Crystal & Symmetry & Case & Theory & Result \\
\hline
L11 PtCu & R$\bar{3}$m & -1.5% uniaxial strain along [11-20] & MACE-MPA-0 (machine-learned potential) & elastic strain energy 2.376 meV atom⁻¹; applied uniaxial stress (σ > 0 for tension) -3.750 GPa \\
tetragonal SrCu$_{2}$O$_{2}$ & I4$_{1}$/amd & +1% biaxial strain in the (110) plane & DFT-PBEsol & elastic strain energy 1.216 meV atom⁻¹ \\